Computed values

Mg4Zn3CdS8 (P1) by vdW-DF-C09 (remark: doubtful: it includes the strain energy of another functional's geometry) -> energy relative to the composition-weighted average of MgCdS2 and MgZnS2 in their Cm forms 1.555 meV per atom
Mg2ZnCdS4 (Cm) by SG4 (remark: doubtful: it includes the strain energy of another functional's geometry) -> energy relative to the composition-weighted average of MgCdS2 and MgZnS2 in their Cm forms 1.877 meV per atom